First-principles data

Within HSE06 ΔSCF on r2SCAN+rVV10 geometries, an N atom (bonded to 2 C and Zr; one of 2 alike) of intact adsorbed ZrCp(NMe2)3 on monoclinic HfO2(-111) fluorinated to 18.3 F atoms/nm² (at a coverage of 0.76/nm²) (remark: its lab check passed, but had no case like this; the surface is metastable, as it has a lower form; partly dissociated, with a bond stretched by over 18%; a bond of the surface opens) is found to have a N 1s BE (vs. E_vac of the adsorbate-free surface, one-point calibration to experiment) of 404.38 eV.

Within HSE06-D3(BJ)//r2SCAN+rVV10 with a ωB97M-V cluster correction, the etch step (*O)2Si(OH)2 + H2O(g) → (*O)Si(OH)3 + *OH (H2O breaking the Si-O back bond; once the site has reacted with 1 H2O) on amorphous SiO2 surface with 1.4 free OH/nm² (scission of the 1.61 Å bond at the Si with starting Si-O bonds of 1.61, 1.63, 1.63 and 1.64 Å, in-plane cell area 1.45 nm²) (remark: not checked against measurements; one patch of a glass that a learned potential made; one site of one small amorphous model; the surface is metastable, as it has a lower form) is found to have an initial-state adsorption energy Ead (negative for binding) of -0.69 eV and a reaction energy from separated reactants to product of -0.39 eV.

Within r2SCAN+rVV10, the etch step *Ga + *SbH2 + HBr(g) → *Ga-Br + SbH3(g) (HBr turning SbH2 into SbH3; once the site has reacted with 2 HBr) on clean GaSb(110) (cell area 1.58 nm²) (remark: the saddle covers only a later part of the step; charges from the smooth valence density) is found to have a Bader charge of the reacting Sb atom at the transition state of 0.48 e, a Bader charge of the reacting Br atom at the transition state of -0.33 e and a Bader charge of the reacting H atom at the transition state of 0.09 e.

polar orthorhombic (Pca21) HfO2 with Ca on 6.25% of the cation sites and compensating vacancies on 3.12% of the O sites ((111) film at +2% biaxial strain, one quasi-random Hf30Ca2O62 cell, uniform polarization reversal with oxygen crossing the cation planes, through Pbcm) was studied in r2SCAN meta-GGA (remark: the same calculation in r2SCAN+rVV10 missed its lab check; real films switch at far lower fields), where its intrinsic coercive field for forward switching, from the steepest slope of the energy path equals 21.2 MV/cm and its Ec (intrinsic, max. path slope, backward) equals 19.8 MV/cm.

Within ωB97M-V//ωB97X-D3(BJ), the gas-phase dissociation Hf(NHMe)(NMe2)3 → Hf(NHMe)(NMe2)2 + NMe2 (remark: not checked against measurements) is found to have a D_0 of 4.12 eV.

Within optB86b-vdW on r2SCAN geometries, Cr on the Si site in trimolybdenum silicide (space group No. 223) is found to have a μ(Cr) of 1.28 μB.

Within rev-vdW-DF2, a bilayer of ZrSSe (S-Zr-Se from the bottom) on SnS2 sliding from AbC AbC to AbC BcA stacking (sites lettered from the bottom, anions in capitals, strained to a common lattice) (remark: not checked against measurements) is found to have a lattice const. of 3.694 Å, a change in the electrostatic potential step (top vacuum minus bottom vacuum) of 14.9 mV and a magnitude of ΔP_2D/2 on switching (out-of-plane dipole per unit area) of 0.066 pC/m.

the elementary step NH3* + F* → NH2* + HF* on HfSi(210) with Si termination (b < c < a setting) was studied in optB88-vdW//rev-vdW-DF2 (remark: not checked against measurements), where its reaction energy relative to isolated adsorbed species, without coadsorbate interactions equals 1.67 eV.

Within harmonic transition-state theory on r2SCAN+rVV10//rev-vdW-DF2, the elementary step I2* → 2 I* on the Ni/Si-terminated (111) surface of NiSi bearing 13.0 preadsorbed O per nm² (supercell area of 1.16 nm²) (remark: the same calculation in rev-vdW-DF2 missed its lab check on clean surfaces' barriers; the surface itself rearranges; the layer rearranges into a lower form than its reference; an adsorbed state may be short-lived; the layer has a lower arrangement that the search missed; counts from the reactant's rearranged layer; the top may be too high, as its layer is in a higher form than the reactant's; may include a further rebuilding of the surface; only an estimate, as no saddle converged) is found to have a 200 °C forward rate constant, log10(k/s⁻¹) of 13.0, a 300 °C forward rate constant, log10(k/s⁻¹) of 13.1 and a 400 °C forward rate constant, log10(k/s⁻¹) of 13.1.

the gas-phase ligand exchange ZrF4 + SiH2Cl2 → ZrHF3 + SiHCl2F was studied in ωB97M-V//ωB97X-D3(BJ) (remark: not checked against measurements), where its enthalpy change at 298 K from the separated reactants to the singlet activated complex of step 2 of 2 equals 58.7 kJ/mol.

Within ωB97M-V/C-PCM//B3LYP-D4, the aqueous cleavage of the Y-O bond of YCl2(H2O)-OY(OH)2(H2O) (a cluster model of Y2O3) by HF2⁻ (3 further explicit waters, etchant at 1 mol/L, a path on which the metal first binds the new group) (remark: this method missed its lab check; includes the metal's uptake of water; the metal may hold too few waters; forms with a further bridge, which can be much lower, were left out) is found to have a ΔG‡(TS2) with respect to the separated reactants for Y–F bond formation at 25 °C of -202.2 kJ/mol.

A C atom (in a molecule with no bond to the surface; bonded to O and Ru; one of 3 alike) of intact adsorbed tricarbonyl(1,3-cyclohexadiene)ruthenium on hydroxylated α-Al2O3 (0001) facet with bridge-bonded OH at a surface concentration of 15.3/nm² (at a coverage of 0.73/nm²) was studied in HSE06 ΔSCF on r2SCAN+rVV10 geometries (remark: not checked against measurements; less sure, as electrons probably drifted into a level that the hole pulls down), where its core-level C 1s binding-energy shift (relative to C bonded to O and Ru in gaseous Ru(chd)(CO)3) equals -0.91 eV.

Within ωB97M-V//ωB97X-D3(BJ), the gas-phase dissociation Co(NH2)(cod)⁺ → Co(cod) + NH2⁺ (cod: 1,5-cyclooctadiene) (remark: not checked against measurements; spin-contaminated) is found to have a 0 K dissociation energy of 8.53 eV.

a-In-Ga-Sn-O (In:Ga:Sn = 4:1:1) containing an H_i defect (structure 3, 155 atoms per cell, EF = EC, μ = ½E(H2)) was studied in HSE06 hybrid DFT (remark: a learned potential made the glass; not checked against measurements), where its defect formation energy at the lowest-energy site, q = +1 equals -1.52 eV and its lowest formation energy over sites at charge -1, considering only hydride configurations at -1 equals 1.21 eV.

A pair made of N on the O site and Sc on the Zr site in monoclinic zirconium dioxide (charge +1, spin 1/2, on the O site with 3 Zr at a mean 2.09 Å, about C1 symmetry, nucleus: Zr with 7 O at 2.04 to 2.29 Å, 3.11 Å from the atom with the most spin) was studied in DD-PBE0 on HSE06 geometries, where its quadrupolar coupling constant of ⁹¹Zr equals -36.1 MHz and its local spin population from Voronoi analysis equals 0.012 electrons.

Within r2SCAN meta-GGA, K on Zn's site in MgZn7Se8 (space group F-43m) (an ordered alloy, on the 4b site with 4 Se neighbours at a mean 2.47 Å) is found to have a N_unpaired (q = 0) of 1 and a N_unpaired (q = -1) of 0.0.

Within r2SCAN+rVV10, a shorted capacitor of wurtzite Al0.86B0.14N (0001) between Si-ended CoSi2(111) electrodes (8 cation planes thick, ordered alloy with zigzag chains of the rarer cation, fluorite-type CoSi2 strained to fit the film, abrupt single-domain model) (remark: not checked against measurements; the electrode is strained by up to 7.1%; an electrode reconstructed) is found to have an Ez in the film (+z along the out-of-plane polarization) of 1.7 MV/cm.

Within r2SCAN+rVV10, the ligand transfer F* + B(OCH3)3 → OCH3* + BF(OCH3)2, which hands OCH3 to a top Ga atom (originally bonded to 3 F and 2 O) on fluorinated β-phase Ga2O3(010) with 11.6 F per square nanometre (1.37 nm² supercell) (remark: the surface is metastable, as it has a lower form) is found to have a bond length of the newly formed O–Ga bond in the product state of 1.87 Å.

Within LC-ωPBE-D3(BJ)/SMD//B3LYP-D4 with no outer waters and a literature proton hydration energy, the aqueous half-reaction [VO2F(OH)]⁻ + H2O + e⁻ ⇌ [VOF(OH)3]²⁻ (remark: the same calculation in ωB97M-V/SMD missed its lab check; the method's mean absolute error on like measurements is 0.44 V) is found to have a standard reduction potential E° versus the standard hydrogen electrode of -0.45 V.

Within ωB97M-V/SMD//B3LYP-D4, aqueous Si-N scission of Si(OH)3-N(SiH3)2 (SiN cluster model) by 2 HF (3 additional explicit water molecules, 1 M preassociated etchant, associative pathway) (remark: this method missed its lab check) is found to have a product complex (PC) electronic energy relative to infinitely separated reactants of -103.0 kJ/mol.

Within DFT (PBEsol), diffusion of the pair of substitutional Ti and a vacancy on Si sites along the (112)[1-10] symmetric tilt grain boundary in C11b MoSi2 (remark: not checked against measurements) is found to have a migration barrier along [1-10] of 2.59 eV, a migration barrier along [11-1] of 4.13 eV, a lowest-direction migration energy relative to bulk of 1.48 eV and a migration barrier in the easiest direction minus the bulk's, plus the segregation energy of -0.75 eV.

Within DD-PBE0 on HSE06 geometries, Ga on Mg's site next to Ti on Mg's site in MgO (space group Fm-3m) (charge -1, spin 1, about C2v symmetry, nucleus: O with 5 Mg at 2.03 to 2.11 Å and 1 Ti at 2.20 Å, 2.2 Å from the atom with the most spin, mean of 2 alike) is found to have an a_iso(¹⁷O) of 0.43 MHz, an axial component of the ¹⁷O hyperfine tensor, (A∥ − A_iso)/2 of 1.80 MHz, a CQ(¹⁷O) of -0.41 MHz and a local spin population from Voronoi analysis of 0.057 electrons.

Within PBEsol ΔSCF on HSE06 geometries, an Al atom (bonded to 5 O at 1.78 to 2.02 Å; 4.0 Å from the defect's centre; 0.1 Å into the amorphous InGa3Zn2O8 from the interface) at an O vacancy with added S (charge +6; 0.3 Å into the amorphous InGa3Zn2O8 from the interface) in a stack of a-Al2O3/a-InGa3Zn2O8 stack (remark: atoms' shifts narrowly missed their lab check; one small model of the interface; includes a wider rearrangement of the stack; an unsure alignment; atoms move off their sites; the passivant doesn't stay bonded at the defect; the frozen core made Al's shifts 12% off in test molecules) is found to have a change in the same atom's Al 2p binding energy on introducing the defect of 1.00 eV, a ΔEB^initial(Al 2p) vs. the same atom without the defect of 1.05 eV and a final-state contribution to the Al 2p core-level shift relative to the same atom without the defect of -0.05 eV.

the reaction SiClI3* → SiI3* + Cl* on Co/Si-terminated CoSi2(110) was studied in rev-vdW-DF2 (remark: a lower path, on which other bonds change too, may exist), where its d(Cl–Si) at the transition state for the bond being cleaved equals 2.40 Å, its magnitude of the TS imaginary frequency with the slab atoms held fixed equals 149 cm⁻¹, its transition-state net Bader charge of the adsorbate equals -0.39 e and its ZPE correction to Ea,fwd equals -0.03 eV.